DFT results

| compound | case | theory | remark | C_Q (e²qQ/h) of ¹⁷O [MHz] |
|---|---|---|---|---|
| low-density non-crystalline InGaZnO4 (mass density 4.75 g/cm³) | O atom (bonded to 2 In and 1 Ga; 3.32 Å from the defect) at an O vacancy holding two H (charge +2; as one H on metal and a hydroxyl; the missing O was bonded to 2 In, 1 Ga and 1 Zn; nearest metals Ga at 1.9 Å, In at 2.2 Å, In at 2.6 Å, Zn at 2.6 Å and Zn at 3.5 Å) | LAK on r2SCAN geometries | such values missed their lab check; a learned potential made the glass | 4.20 |